PbGaAlTe4 (I222)
functional: HSE06@PBE
remark: doubtful
calculated VBM–CBM gap: 1.46 eV

ZnPb2SnO5 (P3m1, trigonal), (0001) biaxial strain, ε∥ = +1.6%, ε⊥ = 0
functional: rev-vdW-DF2
calculated VBM–CBM gap: 0.00 eV